PET-OMat-S (machine-learned potential) predicts that CaPdGa2Sn (I4mm) has an elastic stiffness coefficient c44 of 24.89 GPa, a Hill-averaged Poisson ratio of 0.345, a longitudinal wave velocity of the polycrystalline aggregate of 3.771 km s⁻¹, a transverse acoustic velocity v_T in polycrystalline form of 1.835 km s⁻¹ and a Debye temperature Θ_D from the average sound velocity of 219.3 K.
PET-OMat-S (machine-learned potential) predicts that Ca2OS (R-3m) has an elastic stiffness coefficient c44 of 52.20 GPa, a Hill-averaged Poisson ratio of 0.254, a longitudinal wave velocity of the polycrystalline aggregate of 6.672 km s⁻¹, a transverse acoustic velocity v_T in polycrystalline form of 3.833 km s⁻¹ and a Debye temperature Θ_D from the average sound velocity of 480.0 K.
PET-OMat-S (machine-learned potential) predicts that Hg6S2Se3Te (P3m1) has an elastic stiffness coefficient c44 of 12.34 GPa, a Hill-averaged Poisson ratio of 0.343, a longitudinal wave velocity of the polycrystalline aggregate of 2.841 km s⁻¹, a transverse acoustic velocity v_T in polycrystalline form of 1.387 km s⁻¹ and a Debye temperature Θ_D from the average sound velocity of 148.5 K.
MACE-MPA-0 (machine-learned potential) gives AuPO4 (I-4) an elastic stiffness coefficient c44 of 25.51 GPa, a Hill-averaged Poisson ratio of 0.202, a longitudinal wave velocity of the polycrystalline aggregate of 4.105 km s⁻¹, a transverse acoustic velocity v_T in polycrystalline form of 2.510 km s⁻¹ and a Debye temperature Θ_D from the average sound velocity of 346.4 K.
PET-MAD-S 1.6 (machine-learned potential) gives SrPb2S3 (P-3m1) an elastic stiffness coefficient c44 of 43.27 GPa, a Hill-averaged Poisson ratio of 0.264, a longitudinal wave velocity of the polycrystalline aggregate of 3.939 km s⁻¹, a transverse acoustic velocity v_T in polycrystalline form of 2.232 km s⁻¹ and a Debye temperature Θ_D from the average sound velocity of 245.8 K.
PET-OMat-S (machine-learned potential) gives TiPt2Ag (I4/mmm) an elastic stiffness coefficient c44 of 103.0 GPa, a Hill-averaged Poisson ratio of 0.318, a longitudinal wave velocity of the polycrystalline aggregate of 4.592 km s⁻¹, a transverse acoustic velocity v_T in polycrystalline form of 2.373 km s⁻¹ and a Debye temperature Θ_D from the average sound velocity of 315.6 K.
PET-OMat-S (machine-learned potential) gives SrRu3Ga2 (P6/mmm) an elastic stiffness coefficient c44 of 67.71 GPa, a Hill-averaged Poisson ratio of 0.339, a longitudinal wave velocity of the polycrystalline aggregate of 4.803 km s⁻¹, a transverse acoustic velocity v_T in polycrystalline form of 2.373 km s⁻¹ and a Debye temperature Θ_D from the average sound velocity of 302.5 K.
PET-OMat-S (machine-learned potential) gives Co5Ni (P4/mmm) an elastic stiffness coefficient c44 of 141.0 GPa, a Hill-averaged Poisson ratio of 0.260, a longitudinal wave velocity of the polycrystalline aggregate of 5.747 km s⁻¹, a transverse acoustic velocity v_T in polycrystalline form of 3.271 km s⁻¹ and a Debye temperature Θ_D from the average sound velocity of 489.1 K.
MACE-MPA-0 (machine-learned potential) predicts that Lu3Si2N3O4 (I-4m2) has an elastic stiffness coefficient c44 of 141.7 GPa, a Hill-averaged Poisson ratio of 0.280, a longitudinal wave velocity of the polycrystalline aggregate of 6.494 km s⁻¹, a transverse acoustic velocity v_T in polycrystalline form of 3.589 km s⁻¹ and a Debye temperature Θ_D from the average sound velocity of 547.0 K.
PBEsol predicts that Cd8S3SeTe4 (P3m1) has an elastic stiffness coefficient c44 of 11.84 GPa, a Hill-averaged Poisson ratio of 0.365, a longitudinal wave velocity of the polycrystalline aggregate of 3.452 km s⁻¹, a transverse acoustic velocity v_T in polycrystalline form of 1.589 km s⁻¹ and a Debye temperature Θ_D from the average sound velocity of 172.2 K.
PET-OMat-S (machine-learned potential) gives Mg3HgS2Te2 (P3m1) an elastic stiffness coefficient c44 of 12.46 GPa, a Hill-averaged Poisson ratio of 0.344, a longitudinal wave velocity of the polycrystalline aggregate of 3.724 km s⁻¹, a transverse acoustic velocity v_T in polycrystalline form of 1.816 km s⁻¹ and a Debye temperature Θ_D from the average sound velocity of 197.6 K.
PET-MAD-S 1.6 (machine-learned potential) predicts that CaTaN2 (R-3m) has an elastic stiffness coefficient c44 of 135.2 GPa, a Hill-averaged Poisson ratio of 0.223, a longitudinal wave velocity of the polycrystalline aggregate of 6.818 km s⁻¹, a transverse acoustic velocity v_T in polycrystalline form of 4.070 km s⁻¹ and a Debye temperature Θ_D from the average sound velocity of 583.9 K.